DFT results

According to PBEsol, interstitial H in a stack of monoclinic HfO2(010) between Mo(110) electrodes with 5.6 more O per nm² (1.6 Å from the outermost atomic plane of the electrode at interface 1, 9.4×10¹³ cm⁻²) (remark: one site in one model) has an electron transfer to the electrode from the defect (QTAIM/Bader), number of electrons of -0.26 and a charge state of the H atom by Bader charge partitioning of -0.45 e.
According to PBEsol, substitutional H at the O site in an amorphous HfO2 stack between W(110) electrodes with 6.2 extra O/nm² (interface #1, 1.3 Å from the electrode's outermost atomic layer, first shell of 1 Hf and 2 W, 8.8×10¹³/cm²) (remark: one site in one model) has an electron transfer to the electrode from the defect (QTAIM/Bader), number of electrons of 0.52 and a charge state of the H atom by Bader charge partitioning of -0.49 e.
According to LAK, V_O in TiN(001)/m-HfO2(010)/TiN(001) with 3.7 additional O/nm² (in monoclinic HfO2, 7.0 Å from the outermost electrode layer at interface 2, site with 4 Hf nearest neighbours, areal density 9.4×10¹³ cm⁻²) (remark: one site in one model; the defect moves or rebonds away from this site; includes another atom's leaving its site; only metastable here) has an electron transfer to the electrode from the defect (QTAIM/Bader), number of electrons of 1.13.
At the r2SCAN level, an oxygen vacancy in a TiN(001)/m-ZrO2(010)/TiN(001) electrode stack (interface #1, 2.0 Å from the electrode's outermost atomic layer, first shell of 1 Ti and 2 Zr, 9.2×10¹³/cm²) (remark: one site in one model) shows an electron transfer to the electrode from the defect (QTAIM/Bader), number of electrons of 0.41 and a min. Zr-Ti dist. across vacancy of 2.96 Å.
According to r2SCAN, lanthanum incorporated in place of hafnium in an orthorhombic Hf0.5Zr0.5O2 thin-film stack contacted on both sides by TiN(111) (host: orthorhombic Hf0.5Zr0.5O2, site coordination: 7 O, separation from the outer electrode plane at interface 2: 7.7 Å, density: 6.3×10¹³ cm⁻²) (remark: one site in one model) has an electron transfer to the electrode from the defect (QTAIM/Bader), number of electrons of 0.06, a charge state of the La atom by Bader charge partitioning of 2.15 e and a length of the shortest bond formed by the La atom, with O of 2.26 Å.
According to LAK, La on Hf's site in a stack of monoclinic HfO2(010) between Pt(111) electrodes (site 2.3 Å from the electrode's outer plane (interface 1), 7 O neighbours, 9.4×10¹³ /cm²) (remark: one site in one model; includes another atom's leaving its site; run without spin) has an electron transfer to the electrode from the defect (QTAIM/Bader), number of electrons of -0.56 and a charge state of the La atom by Bader charge partitioning of 2.06 e.
At the PBEsol level, interstitial hydrogen in a monoclinic HfO2(001) stack between TaN(001) electrodes (1.8 Å from the outermost atomic plane of the electrode at interface 1, 7.5×10¹³ cm⁻²) (remark: one site in one model) shows an electron transfer to the electrode from the defect (QTAIM/Bader), number of electrons of -0.11 and a charge state of the H atom by Bader charge partitioning of -0.58 e.
At the HSE06 level, La on Al's site in a stack of amorphous Al2O3 between Mo(110) electrodes with 6.2 more O per nm² (5.5 Å from the electrode's outer plane at interface 1, in the amorphous Al2O3, at a site bonded to 5 O, 8.9×10¹³ per cm²) (remark: one site in one model; the defect moves or rebonds away from this site; another charge is nearly as low) shows an electron transfer to the electrode from the defect (QTAIM/Bader), number of electrons of -0.20, a length of the shortest bond formed by the La atom, with O of 2.28 Å and a charge state of the La atom by Bader charge partitioning of 2.28 e.
At the LAK level, La substituting for Al in a stack of amorphous Al2O3 sandwiched between W(110) electrodes, with 6.2 nm⁻² of excess O (site 2.9 Å from the electrode's outer plane (interface 1), 4 O neighbours, 8.8×10¹³ /cm²) (remark: one site in one model) shows an electron transfer to the electrode from the defect (QTAIM/Bader), number of electrons of 0.22 and a charge state of the La atom by Bader charge partitioning of 2.14 e.
At the PBEsol level, the Si-for-Hf substitution in a metal-insulator-metal structure (W(001) electrodes, orthorhombic Hf0.5Zr0.5O2) (site 1.0 Å from the electrode's outer plane (interface 1), 6 O neighbours, 7.5×10¹³ /cm²) (remark: one site in one model; the defect moves or rebonds away from this site) shows an electron transfer to the electrode from the defect (QTAIM/Bader), number of electrons of -1.74 and a charge state of the Si atom by Bader charge partitioning of -0.57 e.
At the r2SCAN level, Ti substituting for Si in a stack of amorphous SiO2 sandwiched between Ru(0001) electrodes, with 1.1 nm⁻² of excess O (site 2.6 Å from the electrode's outer plane (interface 1), 4 O neighbours, 10.5×10¹³ /cm²) (remark: one site in one model) shows an electron transfer to the electrode from the defect (QTAIM/Bader), number of electrons of 0.01, a length of the shortest bond formed by the Ti atom, with O of 1.77 Å and a charge state of the Ti atom by Bader charge partitioning of 2.24 e.